r²SCAN+rVV10 gives an Ir atom (bonded to 9 C) of gaseous (1,3-cyclohexadiene)(methylcyclopentadienyl)iridium (Ir(MeCp)(chd)) (isolated, in vacuum) a minimum bond distance r_min(Ir–C) of 2.11 Å and a maximum Ir–C bond length of 2.27 Å.